First-principles data

Formula, Space group, Case, Method, Remark, Surface energy σ [J/m2]
tetragonal Sc2GeSe(101) surface, I4_1/amd, -, r2SCAN+rVV10, -, 1.14
tetragonal HgCdTe2(112) surface, P-4m2, -, DFT-r2SCAN, -, 0.21
rock-salt LaN, Fm-3m, (100) surface, DFT-r2SCAN, -, 0.60
hexagonal In2Bi(10-10) surface, P6_3/mmc, -, DFT-PBEsol, perhaps lowered by a distortion, 0.41
KSCN, Pbcm, (102) surface, DFT-r2SCAN, -, 0.17
monoclinic CuGeSiP3(100) surface, Cm, -, DFT-PBEsol, -, 0.99
cubic Nb3Mo(331) surface, Fm-3m, -, DFT-r2SCAN, -, 2.61
rhombohedral InSnO2(01-15) surface, R-3m, -, DFT-r2SCAN, -, 0.49